Calculated properties

## decomposition TiCl* ⟶ Ti* + Cl* over Si/Ti-terminated Ti₅Si₃(0001)
rev-vdW-DF2 results
Ti-Cl bond length in the transition state (breaking bond): 2.94 angstrom
absolute value of the transition-state imaginary frequency, frozen slab: 96 1/cm
Bader charge on the adsorbate in the transition state (net): 0.22 e
zero-point energy contribution to the forward activation barrier: -0.01 eV